DFT results

RbAsO2 (space group I-4) / PBEsol / magnetic moment 0.0 Bohr magnetons per atom